formula, theory, remark, theoretical insulator band gap [eV]
4H-SiC–a-Hf0.9Si0.1O2 interface, dielectric-dependent PBE0, a learned potential made the glass, 6.48
4H-SiC–a-Zn0.8Si0.2O1.2 interface, dielectric-dependent PBE0, a learned potential made the glass, 4.40
gallium nitride–a-TaYO4 interface, dielectric-dependent PBE0, a learned potential made the glass, 5.93
amorphous Al0.5Sr0.5O0.91N0.23 on GaN, dielectric-dependent PBE0, a learned potential made the glass, 4.34
amorphous Al0.5Hf0.5O1.07N0.46 on GaN, dielectric-dependent PBE0, a learned potential made the glass, 4.77
amorphous Al0.6Ta0.4O1.9 on GaN, dielectric-dependent PBE0, a learned potential made the glass, 6.49
gallium nitride–a-Sc0.9Mg0.1O1.45 interface, dielectric-dependent PBE0, a learned potential made the glass, 5.97
gallium nitride–a-Al0.8Hf0.2O0.97N0.42 interface, dielectric-dependent PBE0, a learned potential made the glass, 5.13
gallium nitride–a-Al0.8Si0.2O0.97N0.42 interface, dielectric-dependent PBE0, a learned potential made the glass, 5.90
gallium nitride–a-Sr0.8Lu0.2O1.1 interface, dielectric-dependent PBE0, a learned potential made the glass, 4.52
gallium nitride–a-SiO2 interface, dielectric-dependent PBE0, a learned potential made the glass, 9.83
4H-SiC–a-Hf0.7Si0.3O2 interface, dielectric-dependent PBE0, a learned potential made the glass, 6.90
amorphous La0.7Al0.3O1.5 on GaN, dielectric-dependent PBE0, a learned potential made the glass, 5.51
4H-SiC–a-Al0.8Ga0.2O1.5 interface, dielectric-dependent PBE0, a learned potential made the glass, 6.60
4H-SiC–a-Sc0.7Nb0.3O1.8 interface, dielectric-dependent PBE0, a learned potential made the glass, 5.45
gallium nitride–a-Sr0.7Zr0.3O1.3 interface, dielectric-dependent PBE0, a learned potential made the glass, 5.08
gallium nitride–a-Ca0.6Zr0.4O1.02N0.25 interface, dielectric-dependent PBE0, a learned potential made the glass, 4.21
4H-SiC–a-Si2Ta2O9 interface, dielectric-dependent PBE0, a learned potential made the glass, 6.76
gallium nitride–a-Zr0.6Al0.4O1.54N0.17 interface, dielectric-dependent PBE0, a learned potential made the glass, 5.55
gallium nitride–a-Al0.5La0.5O0.91N0.39 interface, dielectric-dependent PBE0, a learned potential made the glass, 4.23
4H-SiC–a-Y0.9Mg0.1O1.45 interface, dielectric-dependent PBE0, a learned potential made the glass, 5.53
gallium nitride–a-B0.9Ba0.1O1.45 interface, dielectric-dependent PBE0, a learned potential made the glass, 8.99
amorphous Ca2Y2O5 on 4H-SiC, dielectric-dependent PBE0, a learned potential made the glass, 5.33
4H-SiC–a-Ti0.8Mg0.2O1.8 interface, dielectric-dependent PBE0, a learned potential made the glass, 4.95